We ran PBEsol on GdSH (space group P63/mmc, #194) and found that its V/N is 15.0 Å3/atom. We ran HSE06 on Au9CdIn2 (space group P-3m1, #164) and found that its V/N is 18.3 Å3/atom. When Y2ScZrP4 (space group P2/m, #10) is calculated with r2SCAN, the V/N is 20.6 Å3/atom. We ran rev-vdW-DF2 on ordered Hf0.75Zr0.25 (space group Pm-3m, #221) and found that its V/N is 22.5 Å3/atom.